PBE gives Al substituting for Si (AlSi) (site 2 of 2) in GeSi$_{5}$N$_{8}$ [I-4, No. 82] (substituted fraction x = 1/10) a cell parameter a of 6.577 angstrom, a lattice parameter c of 6.662 angstrom, an avg. dopant–NN distance (4 neighbors) of 1.896 angstrom and a relative variation of the volume per atom of 1.474 %.